TiSi3O8 [P2/m], +1.5% biaxial strain in the (001) plane, other dimensions held / SevenNet-0 (machine-learned potential) / strain energy: 7.906 meV/atom / mean in-plane normal stress in the tension-positive convention: 9.450 GPa
HfPt2Se6 [C2/m] / rev-vdW-DF2 / E_f: -0.7 eV atom⁻¹
WMoS3Se, sheet, -1% uniaxial strain in its plane, at right angles to a shortest lattice vector / DFT-PBEsol (remark: doubtful) / ionization energy: 5.9 eV
TaNbAl6 [Cmmm] / PET-OMAD-S (machine-learned potential) / average volume per atom: 16 Å^3/atom